At the harmonic transition-state theory on optB88-vdW//rev-vdW-DF2 level, the reaction NH* + O* → OH* + N* on Si-terminated CoSi2(111) precovered with 16.1 Si per nm² (1.12 nm² cell) (remark: the same calculation in rev-vdW-DF2 missed its lab check on clean surfaces' barriers) shows a log10 of the forward rate constant in s⁻¹ (200 °C, per site at unit coverages) of 8.4, a log10 of the forward rate constant in s⁻¹ (300 °C, per site at unit coverages) of 9.2 and a log10 of the forward rate constant in s⁻¹ (400 °C, per site at unit coverages) of 9.7.
At the harmonic transition-state theory on rev-vdW-DF2 level, the surface reaction CH₃NH_ads → CH₃_ads + NH_ads at the Al/Ni-terminated (110) surface of NiAl (remark: this method missed its lab check on barriers) shows a log10 of the forward rate constant in s⁻¹ (200 °C) of -3.7, a log10 of the forward rate constant in s⁻¹ (300 °C) of -0.7, a log10 of the forward rate constant in s⁻¹ (400 °C) of 1.4 and a log10 of the backward rate constant in s⁻¹ (300 °C, per site at unit coverages) of -2.0.
At the harmonic transition-state theory on optB88-vdW//rev-vdW-DF2 level, Mo(CH₂CHCHCH₂)₂(ads) → Mo(CH₂CHCHCH₂)(ads) + CH₂CHCHCH₂(ads) on Mo(110) (remark: the same calculation in rev-vdW-DF2 missed its lab check on barriers; the barrier may be too low, as DFT didn't follow the whole path; the barrier may be far too high, as the path may not begin at the reactant's lowest pose) shows a log10 of the forward rate constant in s⁻¹ (200 °C) of 1.7, a log10 of the forward rate constant in s⁻¹ (300 °C) of 3.7, a log10 of the forward rate constant in s⁻¹ (400 °C) of 5.1 and a log10 of the backward rate constant in s⁻¹ (300 °C, per site at unit coverages) of 3.2.
At the harmonic transition-state theory on optB88-vdW//rev-vdW-DF2 level, the reaction Ir(C2H4)2(acac)* → Ir(C2H4)(acac)* + C2H4* on Ir(211) (acac: acetylacetonate) (remark: the same calculation in rev-vdW-DF2 missed its lab check on barriers; it probably has a faster way to split; DFT didn't follow the whole path) shows a log10 of the forward rate constant in s⁻¹ (200 °C) of 11.8, a log10 of the forward rate constant in s⁻¹ (300 °C) of 12.2, a log10 of the forward rate constant in s⁻¹ (400 °C) of 12.4, a log10 of the backward rate constant in s⁻¹ (300 °C, per site at unit coverages) of -10.3 and a log10 of the reaction probability per collision from the gas (300 °C) of 0.0.
According to harmonic transition-state theory on optB88-vdW//rev-vdW-DF2, the reaction CH3NCH2CHN(CH2)CH3* → CH3NCH2CH* + CH3NCH2* on Ni/Si-terminated NiSi(111) (remark: the same calculation in rev-vdW-DF2 missed its lab check on barriers) has a log10 of the forward rate constant in s⁻¹ (200 °C) of 5.6, a log10 of the forward rate constant in s⁻¹ (300 °C) of 7.1, a log10 of the forward rate constant in s⁻¹ (400 °C) of 8.2 and a log10 of the backward rate constant in s⁻¹ (300 °C, per site at unit coverages) of -6.5.
At the harmonic transition-state theory on r2SCAN+rVV10//rev-vdW-DF2 level, the reaction Ru(tmm)(CO)* → Ru(tmm)* + CO* on Al-terminated RuAl(100) (tmm: trimethylenemethane) (remark: the same calculation in rev-vdW-DF2 missed its lab check on barriers) shows a log10 of the forward rate constant in s⁻¹ (200 °C) of -3.9, a log10 of the forward rate constant in s⁻¹ (300 °C) of -1.0, a log10 of the forward rate constant in s⁻¹ (400 °C) of 1.1 and a log10 of the backward rate constant in s⁻¹ (300 °C, per site at unit coverages) of 11.3.
At the harmonic transition-state theory on optB88-vdW//rev-vdW-DF2 level, the reaction AlCpI* → Al(Cp)* + I* on Al-terminated Al3Ti(110) (remark: the same calculation in rev-vdW-DF2 missed its lab check on barriers; only an estimate, as no saddle converged) shows a log10 of the forward rate constant in s⁻¹ (200 °C) of 8.9, a log10 of the forward rate constant in s⁻¹ (300 °C) of 9.4, a log10 of the forward rate constant in s⁻¹ (400 °C) of 9.8 and a log10 of the backward rate constant in s⁻¹ (300 °C, per site at unit coverages) of 10.1.
At the harmonic transition-state theory on RPBE//rev-vdW-DF2 level, the reaction MoCp2* → Mo(Cp)* + (Cp)* on Si-terminated Mo3Si(110) shows a log10 of the forward rate constant in s⁻¹ (200 °C) of 13.0, a log10 of the forward rate constant in s⁻¹ (300 °C) of 13.1, a log10 of the forward rate constant in s⁻¹ (400 °C) of 13.1 and a log10 of the backward rate constant in s⁻¹ (300 °C, per site at unit coverages) of -0.4.
At the harmonic transition-state theory on rev-vdW-DF2 level, the surface reaction C5H5* + O* → cyclo[CCHCHCHCH]* + OH* over Ru(101̄5) (remark: this method missed its lab check on barriers) shows a log10 of the forward rate constant in s⁻¹ (200 °C, per site at unit coverages) of -0.9, a log10 of the forward rate constant in s⁻¹ (300 °C, per site at unit coverages) of 1.5, a log10 of the forward rate constant in s⁻¹ (400 °C, per site at unit coverages) of 3.3 and a log10 of the backward rate constant in s⁻¹ (300 °C, per site at unit coverages) of 1.6.
According to harmonic transition-state theory on r2SCAN+rVV10//rev-vdW-DF2, the reaction Ta(N(CH3)2)5* + H* → Ta(N(CH3)2)4* + HN(CH3)2* on Si-terminated TaSi2(10-12) (remark: the same calculation in rev-vdW-DF2 missed its lab check on barriers; the saddle is only one stage's, and another may be higher; DFT didn't follow the whole path) has a log10 of the forward rate constant in s⁻¹ (200 °C, per site at unit coverages) of 7.0, a log10 of the forward rate constant in s⁻¹ (300 °C, per site at unit coverages) of 7.9, a log10 of the forward rate constant in s⁻¹ (400 °C, per site at unit coverages) of 8.6 and a log10 of the backward rate constant in s⁻¹ (300 °C, per site at unit coverages) of -3.5.
At the harmonic transition-state theory on RPBE//rev-vdW-DF2 level, the decomposition of adsorbed HCN to adsorbed CN and adsorbed H on the nitrogen-terminated (101̄1) face of ε-TaN shows a log10 of the forward rate constant in s⁻¹ (200 °C) of 3.4, a log10 of the forward rate constant in s⁻¹ (300 °C) of 5.2, a log10 of the forward rate constant in s⁻¹ (400 °C) of 6.4, a log10 of the backward rate constant in s⁻¹ (300 °C, per site at unit coverages) of 3.9 and a log10 of the reaction probability per collision from the gas (300 °C) of 0.0.
According to harmonic transition-state theory on rev-vdW-DF2, the reaction CHCHCO* + O* → CCHCO* + OH* on Ni(111) (remark: this method missed its lab check on barriers) has a log10 of the forward rate constant in s⁻¹ (200 °C, per site at unit coverages) of 0.1, a log10 of the forward rate constant in s⁻¹ (300 °C, per site at unit coverages) of 2.4, a log10 of the forward rate constant in s⁻¹ (400 °C, per site at unit coverages) of 4.0 and a log10 of the backward rate constant in s⁻¹ (300 °C, per site at unit coverages) of 4.8.